{"formula": "hafnium tantalum carbide HfTaC2", "sg": "R-3m, #166", "xc": "GGA-PBEsol", "mean density of states in a window of roughly ±0.2 eV centred on E_F [states/eV per atom]": 0.226}